Formula  System  Functional  Remark  ¹³⁹La isotropic hyperfine coupling constant [MHz]  Anisotropic HF constant b of ¹³⁹La (defined by A∥ = a + 2b) [MHz]
A-lanthanum oxide  oxygen-hafnium pair (O_i–Hf_La), charge +2, spin 1/2, about C1 symmetry, nucleus: La with 7 O at 2.32 to 2.73 Å, 2.65 Å from the atom with the most spin  hybrid DFT (HSE06)  the isotropic part lacks core polarization  11.3  18.8